Simulation summary

compound; space group; case; functional; remark; magnetic moment [μ_B/atom]
CoLi7; Fm-3m, #225; -; GGA-PBEsol; not the ground state; 0.09
MnSn6; Cmcm; -; optB86b-vdW; -; 0.46
BFe6Si2; P-62m, #189; +1.5% isotropic strain within the (0001) plane; r²SCAN; -; 1.48
Co4FeGa5; P4/mmm, #123; -; OFR2; -; 0.19